Simulation summary

Q: What does BEEF-vdW give for the (100) surface of MgHfZn (#129) (4.8 Å film)?
A: The theoretical band gap is 0.0 eV.

Task: estimate the DFT-HSE06 result for the (110) surface of Ti2Pd2GaBi (I-42d) (8.6 Å film).
Answer: theoretical band gap 0.3 eV

Task: estimate the N12-SX result for Rb₄CdP₂ (#166).
Answer: theoretical band gap 1.4 eV

Q: What does rev-vdW-DF2 give for the (101) surface of Sr₂Cu (#140) (7.7 Å film)?
A: The theoretical band gap is 0.0 eV.